Calculated properties

Calculations on gaseous MoOFCl (name: chlorofluorooxomolybdenum) with ωB97M-V//ωB97X-D3(BJ) yield a Mo 4d character of the vertically ionized orbital of 70 %, a Cl 3p character of the vertically ionized orbital of 20 %, a F 2p character of the vertically ionized orbital of 7 % and a root-mean-square radius of the orbital emptied on vertical ionisation of 1.5 Å.

With ωB97M-V//ωB97X-D3(BJ), we obtain for gaseous Mo(allyl)3 (name: tris(allyl)molybdenum) a Mo 4d character of the vertically ionized orbital of 63 %, a C 2p character of the vertically ionized orbital of 28 %, a H 1s character of the vertically ionized orbital of 6 % and a root-mean-square radius of the orbital emptied on vertical ionisation of 1.7 Å.